First-principles data

At the r²SCAN+SOC level, C2NZr3 (P-3m1, trigonal) shows an E_form of -1.4 eV/atom.
At the r²SCAN level, Ba8InMg2Sn (I4/mmm, tetragonal) shows an E_form of -0.3 eV/atom.
At the SevenNet-0 (machine-learned potential) level, Cu2Sc2Sn (Cmmm, orthorhombic) shows an E_form of -0.5 eV/atom.
According to r²SCAN, IrPt (I4_1/amd, tetragonal) has an E_form of 0.1 eV/atom.
According to r²SCAN+D3(BJ), Cu2CdGeSTe3 (Cm) has an E_form of -0.3 eV/atom.
According to HSE06, Ba6CaMg (I4/mmm, tetragonal) (remark: doubtful: it includes the strain energy of another functional's geometry) has an E_form of 0.1 eV/atom.
According to r²SCAN, HfNbNiSi2 (C2/m, monoclinic) has an E_form of -0.8 eV/atom.
According to WC, Mg3V2O8 (Cmce) (remark: doubtful: it includes the strain energy of another functional's geometry) has an E_form of -2.7 eV/atom.
At the MACE-MPA-0 (machine-learned potential) level, La2Hf2O5Se2 (I4/mmm) shows an E_form of -3.2 eV/atom.
At the rev-vdW-DF2 level, GaInS2 (Cm, monoclinic) (remark: doubtful: it relaxed to a cell whose proportions differ from the given one's by over 8%) shows an E_form of -0.6 eV/atom.
According to HSE06+D3(BJ), SSe7TaW3 (Cm, monoclinic) has an E_form of -0.7 eV/atom.
At the MACE-MPA-0 (machine-learned potential) level, RbKCdO2 (I4mm) shows an E_form of -1.2 eV/atom.
At the PBEsol level, AgPbSm (P6_3mc, hexagonal) shows an E_form of -0.4 eV/atom.
According to PET-OMat-S (machine-learned potential), Mg6STe3Se2 (C2/m) has an E_form of -1.0 eV/atom.
At the optB88-vdW level, NbS3TeW (Pmm2, orthorhombic) (remark: doubtful: it includes the strain energy of another functional's geometry) shows an E_form of -0.9 eV/atom.
According to PBEsol, CuIn4 (P4/nbm) has an E_form of 0.0 eV/atom.
At the PET-OMAD-S (machine-learned potential) level, Y2GeAs (Cmcm) shows an E_form of -1.3 eV/atom.
At the HSE06 level, CMn6N2 (P-31m, trigonal) (remark: doubtful: it includes the strain energy of another functional's geometry) shows an E_form of 0.3 eV/atom.
According to r²SCAN, Pd8InAl2 (C2/m) has an E_form of -0.6 eV/atom.
According to r²SCAN, P2Sr2Zn (Ibam, orthorhombic) has an E_form of -1.1 eV/atom.
At the HSE06 level, Al16Rh7Ti6 (Fm-3m, cubic) shows an E_form of -0.9 eV/atom.
According to LDA, CrFeMnNi5 (Immm, orthorhombic) (remark: doubtful: it includes the strain energy of another functional's geometry) has an E_form of 0.0 eV/atom.
According to PET-OMat-S+D3(BJ) (machine-learned potential), ScAlCl6 (R3) has an E_form of -2.1 eV/atom.
According to MACE-MPA-0 (machine-learned potential), Pd3Bi (Pmma) has an E_form of -0.3 eV/atom.